Calculated properties

According to r²SCAN, tetragonal Sc$_{2}$Rh$_{4}$ZnGa (space group P4/mmm) has a calculated band gap of 0.00 eV.

According to r²SCAN, rhombohedral Li$_{6}$UO$_{6}$ (space group R$\bar{3}$m) has a calculated band gap of 2.39 eV.

According to r2SCAN+U, monoclinic CrSnO$_{4}$ (space group C2/m) has a calculated band gap of 0.33 eV.

At the r2SCAN+U level, CaCr2F10 (space group C2) shows a calculated band gap of 1.47 eV.

At the r2SCAN+rVV10 level, trigonal Nb$_{3}$TeI$_{7}$ (space group P3m1) shows a calculated band gap of 0.62 eV.

According to r2SCAN+U, NbMoO4 (space group Cmmm) has a calculated band gap of 0.84 eV.

According to r²SCAN, Mg2VN3 (space group Cmc21) has a calculated band gap of 2.20 eV.

According to r²SCAN, tetragonal Mg$_{6}$CdZnO$_{8}$ (space group P4/mmm) has a calculated band gap of 2.07 eV.

At the r2SCAN+U level, trigonal Ni$_{2}$PdF$_{6}$ (space group P$\bar{3}$1m) shows a calculated band gap of 2.17 eV.

According to r²SCAN, monoclinic BiCu(PO$_{4}$)$_{2}$ (space group P2$_{1}$/m) has a calculated band gap of 0.08 eV.

According to r2SCAN+rVV10, tetragonal BaTe$_{2}$ (space group I4/mcm) has a calculated band gap of 0.73 eV.

At the r2SCAN+U level, Fe7(AsO4)6 (space group P-1) shows a calculated band gap of 1.06 eV.

According to r²SCAN, orthorhombic CaSeO$_{4}$ (space group Cmce) has a calculated band gap of 4.56 eV.

According to r²SCAN, chalcopyrite BeSiN$_{2}$ has a calculated band gap of 4.20 eV.

According to r2SCAN+rVV10, monoclinic BaSe$_{2}$ (space group C2/c) has a calculated band gap of 1.03 eV.

According to r²SCAN, orthorhombic BaZnO$_{2}$ (space group Pnma) has a calculated band gap of 2.89 eV.